{"formula": "tetragonal Cs2BaSnTe4", "sg": "I-4, #82", "xc": "r²SCAN+rVV10", "ΔHf [eV atom⁻¹]": -1.04}
{"formula": "cubic KTl2AlF6", "sg": "Fm-3m, #225", "xc": "DFT-r2SCAN", "ΔHf [eV atom⁻¹]": -2.99}
{"formula": "monoclinic MgSnF4", "sg": "C2, #5", "xc": "r²SCAN+rVV10", "ΔHf [eV atom⁻¹]": -3.11}
{"formula": "monoclinic SrBeO2", "sg": "C2/c, #15", "case": "NM calculation", "xc": "DFT-r2SCAN", "ΔHf [eV atom⁻¹]": -2.98}